* palladium monosulfide (PdS) in P4_2/mmc, No. 131: MACE-MPA-0 (machine-learned potential) modulus of rigidity (Hill average) 22.31 GPa, Young's modulus (Voigt–Reuss–Hill average) 62.27 GPa, single-crystal elastic constant C11 134.6 GPa, single-crystal elastic constant C12 48.43 GPa, single-crystal elastic constant C13 94.40 GPa, single-crystal elastic constant C33 226.4 GPa